Simulation summary

CoNbPb (F4̄3m)
functional: WC
computed Eg^dir: 1.297 eV

ordered In₀.₂₅Ga₀.₇₅Se₀.₅S₀.₅ (P3m1), +2% uniaxial deformation along [112̄0]
functional: HSE06@PBE
computed Eg^dir: 1.394 eV